First-principles data

PtGaSi (space group P4/nmm, tetragonal) by PET-OMat-S (machine-learned potential) => shear modulus (Hill average) 15.41 GPa, Young's modulus (Hill average) 44.11 GPa, elastic constant C11 120.1 GPa, elastic constant C12 98.68 GPa, elastic constant C13 99.76 GPa, elastic constant C33 120.5 GPa
Mg4WTe3O16 (space group C2, monoclinic) by PET-OMat-S+D3(BJ) (machine-learned potential) => shear modulus (Hill average) 75.81 GPa, Young's modulus (Hill average) 191.4 GPa, highest zone-centre vibration of the computed cell 869.7 cm⁻¹, energy of mixing from MgWO4 and MgTeO4 in the P2/c structure -0.915 meV/atom, Poisson's ratio (Hill average) 0.262, longitudinal speed of sound in a polycrystal 6.429 km/s
YGa2AlN4 (space group Pmm2, orthorhombic) by PBEsol => shear modulus (Hill average) 59.20 GPa, Young's modulus (Hill average) 157.8 GPa, Poisson's ratio (Hill average) 0.332
Ti2CrZn (space group P4/mmm, tetragonal) by PET-OMat-S (machine-learned potential) => shear modulus (Hill average) 33.23 GPa, Young's modulus (Hill average) 91.30 GPa, elastic constant C11 182.0 GPa, elastic constant C12 99.66 GPa, elastic constant C13 95.08 GPa, elastic constant C33 147.8 GPa
Ba2YSnO6 (space group Fm-3m, cubic) by MACE-MPA-0 (machine-learned potential) => shear modulus (Hill average) 50.97 GPa, Young's modulus (Hill average) 132.2 GPa, elastic constant C11 195.8 GPa, elastic constant C12 64.26 GPa, elastic constant C44 42.96 GPa, Poisson's ratio (Hill average) 0.296
ordered BaGaAlSe3.5S0.5 (space group Cm, monoclinic) by PET-OMAD-S+D3(BJ) (machine-learned potential) => shear modulus (Hill average) 17.63 GPa, Young's modulus (Hill average) 45.01 GPa, highest zone-centre vibration of the computed cell 421.4 cm⁻¹, energy of mixing from BaGaAlS4 and BaGaAlSe4 in the P4/nbm structure 1.907 meV/atom, Poisson's ratio (Hill average) 0.276, longitudinal speed of sound in a polycrystal 3.461 km/s
ordered Sn0.3125Si0.1875Ge0.5 (space group Pm, monoclinic) by PET-OMat-S (machine-learned potential) => shear modulus (Hill average) 31.69 GPa, Young's modulus (Hill average) 78.67 GPa, Poisson's ratio (Hill average) 0.241, Vickers hardness (empirical estimate) 4.785 GPa
Sr2UNiO6 (space group Fm-3m, cubic) by r2SCAN => shear modulus (Hill average) 54.72 GPa, Young's modulus (Hill average) 144.6 GPa, elastic constant C11 220.7 GPa, elastic constant C12 92.08 GPa, elastic constant C44 49.12 GPa, highest zone-centre vibration of the computed cell 768.1 cm⁻¹